| compound | space group | system | method | remark | result |
|---|---|---|---|---|---|
| pair of neutral Tc and Ru atoms in vacuum | - | lowest electronic state found, the interaction energy over the bare nuclei's repulsion | scalar-relativistic r2SCAN | not checked against measurements | φ(r = 0.7 Å) 0.0235; φ(r = 0.8 Å) 0.0156; φ(r = 0.9 Å) 0.0102 |
| amorphous phase of In-Ga-Zn-O with 3:2:1 cation stoichiometry | - | In atom (bonded to 5 O; to 6 O without the defect; 2.44 Å from the defect) at an O vacancy (charge +2; the missing O was bonded to 2 In and 2 Ga; nearest metals In at 2.2 Å, Ga at 2.2 Å, Ga at 2.3 Å, In at 2.4 Å and In at 3.0 Å) | r²SCAN | such values missed their lab check, which had only other elements; a learned potential made the glass; includes a lasting rearrangement of the glass | ¹¹⁵In C_Q 154 MHz; EFG asymmetry parameter η 0.52 |
| perovskite-structured KTaO3 | - | stress-free, space group Pm-3m, pseudocubic axes a ≤ b ≤ c, single domain at 0 K and fixed strain | r2SCAN+rVV10 with PBEsol's Born charges and ε∞ | this method missed its lab check; the soft mode is very sensitive to the pseudopotentials | static κ along the a axis 218; static permittivity εb 228; static relative permittivity along the c axis 228 |
| pre-reaction adduct HF·Si(O)(OSiH3)2 that goes on to form SiF(OH)(OSiH3)2 in the gas phase | - | singlet; second reactant: a molecular model of a silanone, which is an Si=O; surface modeled: silica | ωB97M-V//ωB97X-D3(BJ) | not checked against measurements | relative enthalpy at 298 K (vs. separated reactants) -56.4 kJ mol⁻¹ |
| gaseous Ti(C9H7)(NMe2)Cl2 (C9H7 has SMILES c1cc[c-]2cccc2c1) | - | from the crystal with space group P212121, 4 formula units per primitive cell | rev-vdW-DF2 | - | dipole moment μ 3.74 D; average Ti–Cl bond length 2.264 angstrom; average Ti–N bond length 1.891 angstrom; average Ti–C bond length 2.393 angstrom |
| amorphous SiO2 with 4.1 OH per nm² | - | etch step (*O)3Si(OH) + HF(g) → (*O)3SiF + H2O(g) (HF replacing OH, with a neighbouring group of the surface as the proton's relay), at a site where one Si atom starts bonded to O at 1.59, O at 1.61, O at 1.64, O at 1.65 Å, 1.45 nm² cell | HSE06-D3(BJ)//r2SCAN+rVV10 | r2SCAN+rVV10 missed its lab check on barriers; one patch of a glass that a learned potential made; one site of one small amorphous model; the surface is metastable, as it has a lower form | activation energy Ea, referenced to the adsorbed state 0.86 eV; TS energy relative to separated reactants 0.12 eV; barrier for the reverse step, starting from an intermediate 0.49 eV |
| amorphous HfO2 surface with OH at an areal density of 6.7 nm⁻² | - | N atom (bonded to 2 C and Zr; one of 2 alike) of intact adsorbed ZrCp(NMe2)3, coverage 0.84 per nm² | r2SCAN+rVV10 | one small patch, and a learned potential made the glass; a bond of the surface opens | N–C bond length 1.45 angstrom; N–Zr bond length 2.11 angstrom; vertical distance above the highest heavy atom of the adsorbate-free surface 3.8 angstrom |
| gaseous C3F3 | - | name: trifluoropropargyl radical | ωB97X-D3(BJ) | - | shortest C–F bond distance 1.297 angstrom; length of the longest C–F bond 1.316 angstrom; shortest C–C bond distance 1.256 angstrom; d_max(C–C bond) 1.325 angstrom |
| gallium zinc oxide (amorphous, 1 Ga per 1 Zn) | - | H atom (neighbours Zn at 1.79 Å (which has 4 O), Zn at 1.90 Å (3 O), Zn at 2.21 Å (4 O); nearest O at 2.42 and 2.47 Å) with the most spin in its sphere at interstitial H (charge 0; as H on metal; nearest metals Zn at 1.8 Å, Zn at 1.9 Å, Zn at 2.2 Å, Zn at 2.6 Å and Zn at 2.8 Å) | HSE06 on r2SCAN geometries | a learned potential made the glass; the structure isn't a minimum in HSE06; this form is never the stable one in HSE06 | s-orbital spin population in the atom's PAW sphere 0.226 electrons |
| single interstitial Mo atom in a-GeO2 | - | charge +2, Fermi level at mid-gap, mean over cells' lowest sites | r2SCAN+rVV10 on r2SCAN geometries | not checked against measurements; a learned potential made the glass | incorporation energy with respect to bulk Mo -0.52 eV; solution energy referenced to the isolated Mo atom -6.50 eV |
| AlF3/W(110) | - | - | RPBE//rev-vdW-DF2 | the same calculation in rev-vdW-DF2 missed its lab check | adsorption energy, with more negative values meaning stronger binding -1.31 eV; formation energy with Al(s), HF(g) and H2(g) as reference states -4.82 eV |
| CoSi (201) surface | P213, cubic | outer planes as cut: Co/Co/Co/Si at depths of 0.0/0.4/0.6/0.8 Å | optB88-vdW//rev-vdW-DF2 | not checked against measurements | specific surface energy (at mid-range chemical potentials) 2.7 J/m2 |